DFT results

At the r²SCAN level, H(i) (q = 0) in La2TiIr3Si4 (space group P-4m2) (30-atom simulation cell, with respect to the elemental phases) shows a defect formation energy of 0.07 eV. According to r²SCAN, a neutral O vacancy (site 1 of 3) in BaBiBO4 (space group P-1) (28-atom cell, from the pure elements) has a defect formation energy of 5.83 eV. According to HSE06+D3(BJ), V(Pt) (q = 0) (site 2 of 2) in Ti2Pt2SSe7 (space group P3m1) (36-atom simulation cell, with respect to the elemental phases) (remark: doubtful: it includes the strain energy of another functional's geometry) has a defect formation energy of 3.85 eV. At the BEEF-vdW level, V(Ni) (q = 0) (next to 4 Ni and 8 Pt) in NiPt (space group C2/m) (Ni-rich environment, 32 atoms per supercell) (remark: doubtful: it includes the strain energy of another functional's geometry) shows a defect formation energy of 1.13 eV. At the HSE level, a neutral vanadium-on-Sc antisite defect in ScVO4 (space group P2/c) (48-atom simulation cell, with respect to the elemental phases) shows a defect formation energy of 2.96 eV. At the r²SCAN-L level, a neutral N vacancy in Hf6Al2N (space group Fm-3m) (36-atom cell, from the pure elements) (remark: doubtful: it includes the strain energy of another functional's geometry) shows a defect formation energy of 3.36 eV. At the GGA-PBEsol level, Vac(Te) (q = 0) (site 4 of 4) in Mo2VReTe8 (space group Imm2) (24-atom simulation cell, with respect to the elemental phases) (remark: doubtful: it includes the strain energy of another functional's geometry) shows a defect formation energy of 1.77 eV. According to r²SCAN-L, a neutral N interstitial in Au4InP10 (space group R3m) (30-atom cell, from the pure elements) (remark: doubtful: it includes the strain energy of another functional's geometry) has a defect formation energy of 1.47 eV. According to SevenNet-l3i5 (machine-learned potential), V(Fe) (q = 0) in Fe2Pd9Ni (space group P4/mmm) (48-atom simulation cell, with respect to the elemental phases) has a defect formation energy of 1.19 eV. At the r²SCAN level, V(Sr) (q = 0) in LiSr3TaO6 (space group R-3c) (44-atom simulation cell, with respect to the elemental phases) (remark: doubtful: it includes the strain energy of another functional's geometry) shows a defect formation energy of 9.17 eV. At the r²SCAN+D3(BJ) level, V(Cd) (q = 0) (site 3 of 3) in Cd3HgTe4 (space group P3m1) (32-atom simulation cell, with respect to the elemental phases) shows a defect formation energy of 2.77 eV. At the r²SCAN level, V(Al) (q = 0) (site 1 of 2) in InGa5Al2Sb8 (space group P1) (32-atom simulation cell, with respect to the elemental phases) (remark: doubtful) shows a defect formation energy of 2.24 eV. According to PET-OMAD-S (machine-learned potential), a neutral Zn-on-Te antisite in CdZnSeTe (space group R3m) (28-atom cell, from the pure elements) has a defect formation energy of 1.86 eV. At the r²SCAN level, a neutral Zr vacancy in Sc2ZrGaN (space group P4/mmm) (30-atom cell, from the pure elements) shows a defect formation energy of 1.52 eV. According to PET-OMat-S (machine-learned potential), In(I) (q = 0) (site 1 of 3) in TlIn4I5 (space group R-3m) (30-atom simulation cell, with respect to the elemental phases) has a defect formation energy of 2.74 eV. According to MACE-MPA-0 (machine-learned potential), a neutral In vacancy in Ca4Au5In (space group P4/mmm) (40-atom cell, from the pure elements) has a defect formation energy of 0.80 eV. At the r²SCAN level, V(Pd) (q = 0) in RuPdGaAl (space group Pmmm) (32-atom simulation cell, with respect to the elemental phases) shows a defect formation energy of 1.38 eV. At the MS1 level, V(Ti) (q = 0) in HfTiO4 (space group Pnc2) (24-atom simulation cell, with respect to the elemental phases) (remark: doubtful: it includes the strain energy of another functional's geometry) shows a defect formation energy of 15.27 eV. At the HSE level, a neutral V vacancy in Hf2NbVN4 (space group Cm) (32-atom cell, from the pure elements) (remark: doubtful: it includes the strain energy of another functional's geometry) shows a defect formation energy of 0.95 eV. According to GGA-PBEsol, W(Rh) (q = 0) (next to 12 Rh) in WRh7 (space group Fm-3m) (Rh-rich environment, 32 atoms per supercell) (remark: doubtful) has a defect formation energy of -0.15 eV. At the HSE level, Si(i) (q = 0) in U4Re7Si6 (space group Im-3m) (34-atom simulation cell, with respect to the elemental phases) (remark: doubtful: it includes the strain energy of another functional's geometry) shows a defect formation energy of 3.48 eV. At the r²SCAN+SOC level, C(i) (q = 0) in Pd3NiSb8 (space group R-3) (24-atom simulation cell, with respect to the elemental phases) (remark: doubtful: it includes the strain energy of another functional's geometry) shows a defect formation energy of 3.51 eV. According to r²SCAN, V(Al) (q = 0) (8-fold site) in Co2AgAl3 (space group P4/mmm) (24-atom simulation cell, with respect to the elemental phases) has a defect formation energy of 3.22 eV. According to r²SCAN+D3(BJ), V(Na) (q = 0) in CsNaC2 (space group Pbcm) (32-atom simulation cell, with respect to the elemental phases) has a defect formation energy of 3.62 eV.